Simulation summary

| Compound | System | Method | Remark | Result |
|---|---|---|---|---|
| MoCl5 adsorbed on Mo(110) precovered with 7.1 CH3 per nm² | 1.12 nm² cell | rev-vdW-DF2 | the layer rearranges into a higher form than its reference, and a lower one may exist | shortest Mo_ads–Mo_surf distance 2.54 Å; shortest Cl–Mo bond length between adsorbate and surface 2.53 Å; longest molybdenum-chlorine bond length in the adsorbate 2.46 Å |
| Mo(NH3)Br2* on the Mo/N-terminated β-Mo2N(001) surface | - | rev-vdW-DF2 | some starts fell apart, so it may be short-lived | shortest Mo_ads–Mo_surf distance 2.25 Å; shortest Br–Mo bond length between adsorbate and surface 2.64 Å; Mo–Br bond distance in the adsorbate 2.60 Å; Mo–N bond distance in the adsorbate 2.27 Å; longest nitrogen-hydrogen bond length in the adsorbate 1.03 Å |